Calculated properties

formula & method & work of separation [J/m²] & work of adhesion (at most twice the metal's surface energy) [J/m²] & contact angle [degrees] & spacing [Å] \\
\hline
Ca (111) on a TaB (111) (CrB type) substrate & r2SCAN+rVV10 & 2.35 & 1.12 & 0 & 2.28 \\